Calculations on the (110) surface of Co2ZnAl3 (space group P4/mmm) (8.1 Å film) with PBEsol yield a magnetic moment per atom of 0.02 Bohr magnetons per atom.

Calculations on the (001) surface plane of orthorhombic TiNiP (space group Pnma) (6.9 Å film) with WC yield a magnetic moment per atom of 0.16 Bohr magnetons per atom.

Calculations on the (101̄0) surface plane of trigonal Co₂Ni₂Cu (space group P3̄m1) (8.5 Å film) with HSE06 yield a magnetic moment per atom of 1.08 Bohr magnetons per atom.

With LDA, we obtain for the (110) surface of Cs2NaTiF6 (space group Fm-3m) (9.3 Å film) a magnetic moment per atom of 0.10 Bohr magnetons per atom.

Calculations on a (010) slab of Ca₂MnO₄ (about 14 Å thick (on the ordered crystal's own axes), with Mg for the outermost Ca) with LDA yield a magnetic moment per atom of 0.43 Bohr magnetons per atom.

With PBEsol, we obtain for the (112̄0) surface plane of hexagonal Co₃Ni₂Ag (space group P6̄m2) (5.1 Å film) a magnetic moment per atom of 1.08 Bohr magnetons per atom.

Calculations on the (112̄0) surface plane of rhombohedral Pt₃Ni (space group R3̄m) (6.8 Å film) with HSE03 yield a magnetic moment per atom of 0.44 Bohr magnetons per atom.

Calculations on tetragonal Ca₂CuAgCoO₂S₂ (space group I4̄m2) with HSE06 yield a magnetic moment per atom of 0.33 Bohr magnetons per atom.

With r²SCAN, we obtain for a (100) slab of RuAl₈ (about 13 Å thick ({110} on the underlying cubic axes), with Co for the outermost Al) a magnetic moment per atom of 0.42 Bohr magnetons per atom.

With r²SCAN, we obtain for monoclinic Mn₂Pt₂Ni₇ (space group C2/m) a magnetic moment per atom of 1.23 Bohr magnetons per atom.

Calculations on the (100) surface plane of orthorhombic Ti₂VO₆ (space group Pnnm) (4.7 Å film) with HSE06 yield a magnetic moment per atom of 0.11 Bohr magnetons per atom.

With optPBE-vdW, we obtain for a sheet of CrMnSe4 (space group P2/m) (1 layer) a magnetic moment per atom of 0.86 Bohr magnetons per atom.

Calculations on the (112̄0) surface plane of trigonal Mn₆CN₂ (space group P3̄1m) (9.4 Å film) with HSE06 yield a magnetic moment per atom of 2.06 Bohr magnetons per atom.

With PBEsol, we obtain for the (010) surface plane of orthorhombic FePt₃Ni₄ (space group Immm) (9.4 Å film) a magnetic moment per atom of 0.86 Bohr magnetons per atom.

With HSE06, we obtain for the (110) surface plane of cubic Cs₂KNiF₆ (space group Fm3̄m) (12.5 Å film) a magnetic moment per atom of 0.10 Bohr magnetons per atom.

With HISS, we obtain for the (10-11) surface of FeNi6 (space group R-3) (12.3 Å film) a magnetic moment per atom of 1.22 Bohr magnetons per atom.

With PBEsol, we obtain for tetragonal Fe₄Co₂SnSi (space group P4̄m2) a magnetic moment per atom of 1.25 Bohr magnetons per atom.

Calculations on the (001) surface plane of tetragonal Co₃PtNi₂ (space group I4₁/amd) (15.8 Å film) with r²SCAN yield a magnetic moment per atom of 1.29 Bohr magnetons per atom.

Calculations on the (101) surface plane of tetragonal Zr₂TiGa₂ (space group P4/mbm) (9.9 Å film) with r²SCAN yield a magnetic moment per atom of 0.42 Bohr magnetons per atom.

Calculations on the (112̄0) surface plane of rhombohedral GdZnPO (space group R3̄m) (5.8 Å film) with HSE06 yield a magnetic moment per atom of 1.75 Bohr magnetons per atom.

Calculations on orthorhombic CrMoFe (space group Cmmm) with vdW-DF yield a magnetic moment per atom of 0.65 Bohr magnetons per atom.

With HSE06, we obtain for a sheet of MnTa2F12 (space group P-1) (2 layers) a magnetic moment per atom of 0.33 Bohr magnetons per atom.

With PBEsol, we obtain for the (001) surface plane of orthorhombic EuHfS₃ (space group Pnma) (12.9 Å film) a magnetic moment per atom of 1.39 Bohr magnetons per atom.

With r²SCAN, we obtain for the (110) surface plane of cubic HfMnIrRh (space group F4̄3m) (8.9 Å film) a magnetic moment per atom of 1.11 Bohr magnetons per atom.

With PBEsol, we obtain for orthorhombic YURh₄B₄C₂ (space group Cmmm) a magnetic moment per atom of 0.12 Bohr magnetons per atom.

Calculations on Co4PtNi4 (space group I4/mmm) with r²SCAN yield a magnetic moment per atom of 1.19 Bohr magnetons per atom.

With r2SCAN+rVV10, we obtain for the (101̄0) surface plane of hexagonal WCoGe (space group P6̄2m) (15.6 Å film) a magnetic moment per atom of 0.53 Bohr magnetons per atom.

With r²SCAN, we obtain for Y2MnAsO8 (space group I-4m2) a magnetic moment per atom of 0.17 Bohr magnetons per atom.

With HSE06, we obtain for rhombohedral MnFe₃Ni (space group R3m) a magnetic moment per atom of 2.56 Bohr magnetons per atom.

With r2SCAN+rVV10, we obtain for the (10-10) surface of V2FePt6 (space group P-62m) (6.4 Å film) (remark: not the ground state) a magnetic moment per atom of 0.82 Bohr magnetons per atom.

With PBEsol, we obtain for the (101) surface plane of tetragonal V₄Fe₅Al (space group P4/mmm) (11.1 Å film) (remark: doubtful) a magnetic moment per atom of 0.12 Bohr magnetons per atom.

Calculations on tetragonal NiTaO₄ (space group I4₁md) with r²SCAN yield a magnetic moment per atom of 0.17 Bohr magnetons per atom.